formula & space group & case & theory & remark & result & experiment \\
\hline
FeCo3S4 & I-42m & - & PBEsol+SOC & doubtful: it includes the strain energy of another functional's geometry & mixing energy relative to FeS and CoS in the P4/nmm structure 45.26 meV atom⁻¹ & - \\
ordered Si$_{0.5}$Sn$_{0.5}$ & Pmma, #51 & - & mBJ & - & calculated band gap 0.18 eV & - \\
BaAg$_2$Se$_2$ (barium silver selenide) & I4/mmm, #139 & - & GLLB-SC & - & calculated band gap 1.70 eV & - \\
GaAl$_2$As$_2$Sb & Cm, #8 & - & GW (G₀W₀@HSE06) & - & calculated smallest valence-to-conduction band gap at the same k-point 2.011 eV & - \\
LaBr$_2$ (lanthanum bromide) & R3m, #160 & +2.4% biaxial strain in the (0001) plane, other dimensions held & rVV10 & - & average Fermi velocity 0.950 10⁵ m/s; E$_{strain}$ 7.693 meV atom⁻¹; average in-plane stress (tensile positive) 1.370 GPa & - \\
K2ThBr6 & P-31m & - & rVV10 & - & lowest Γ-point phonon frequency excluding acoustic modes (imaginary reported as negative) -25.43 cm^-1 & - \\
YIr$_2$Zn intermetallic & R3m, #160 & - & DFT (r2SCAN) & - & lowest Γ-point phonon frequency excluding acoustic modes (imaginary reported as negative) 87.17 cm^-1 & - \\
SrCa$_2$Zn$_2$P$_4$ (strontium calcium zinc phosphide) & C2/m, #12 & - & hybrid DFT (HSE06) & - & mixing energy relative to Sr$_3$Zn$_2$P$_4$ and Ca$_3$Zn$_2$P$_4$ in the C2/m structure 23.38 meV atom⁻¹ & - \\
Zr$_2$VRe intermetallic & R$\bar{3}$m, #166 & - & WC & doubtful: it includes the strain energy of another functional's geometry & ΔH$_f$ -0.09 eV/atom & - \\
ordered KLiS$_{0.5}$Te$_{0.5}$ & P4mm, #99 & - & HSEsol+SOC & - & calculated band gap 3.11 eV & - \\
NbRu$_2$RhAl$_2$ intermetallic & P4mm, #99 & - & DFT (PBEsol) & without LO-TO splitting & highest Γ-point phonon frequency 380 cm^-1 & - \\
Sc$_3$GeSe$_2$ & Immm, #71 & +3% uniaxial strain along [100], other dimensions held & hybrid DFT (HSE06) & - & density of states within about 0.2 eV of the Fermi energy 0.266 states/eV per atom; E$_{strain}$ 8.487 meV atom⁻¹; uniaxial stress σ (positive in tension) 4.283 GPa & - \\
GaSi$_2$Ge & R3m, #160 & - & HISS & - & calculated band gap 0.00 eV & - \\
ordered Ba$_{0.5}$Sr$_{0.25}$Ca$_{0.25}$O & P2/m, #10 & +1.8% shear strain between [100] and [010] & DFT (r2SCAN) & - & E$_{strain}$ 0.810 meV atom⁻¹; shear stress 0.790 GPa & - \\
SrAuSi3 & Fmm2 & - & PET-OMat-S (machine-learned potential) & - & atomic volume 19.7 Å3/atom & - \\
CsMg$_4$Sb$_3$ (cesium magnesium antimonide) & P4/mmm, #123 & at 2 GPa & DFT (r2SCAN) & - & lowest Γ-point phonon frequency excluding acoustic modes (imaginary reported as negative) 53.04 cm^-1 & - \\
FeCo$_2$Ga$_4$ intermetallic & I4/mmm, #139 & - & DFT (PBEsol) & - & atomic volume 12.8 Å3/atom & - \\
LiCa$_2$PO & P4/mmm, #123 & - & MACE-MPA-0 (machine-learned potential) & without LO-TO splitting & highest Γ-point phonon frequency 524 cm^-1 & - \\
SnS$_2$ (tin sulfide) & R$\bar{3}$m, #166 & on the lattice of ZrS2 & r2SCANh & - & calculated band gap 1.93 eV & unstrained SnS2 (2H, P-3m1): band gap = 2.2 eV (indirect) \\
GeCdZn5Se7 & R3m & - & hybrid DFT (HSE06) & doubtful: it includes the strain energy of another functional's geometry & ΔH$_f$ -0.70 eV/atom & - \\
K3TaSeTe3 & R3m & - & TASK & - & m$_e$* 1.25 m_e & - \\
AgMn$_2$TlTe$_4$ (silver manganese thallium telluride) & I$\bar{4}$2m, #121 & - & hybrid DFT (HSE06) & - & atomic volume 33.7 Å3/atom & - \\
Ti$_3$Ge (titanium germanide) & Pm$\bar{3}$m, #221 & - & DFT (r2SCAN) & doubtful & average Fermi velocity 2.322 10⁵ m/s & - \\
Ba$_2$PBr & R$\bar{3}$m, #166 & - & DFT (PBEsol) & - & bulk modulus B 32 GPa & - \\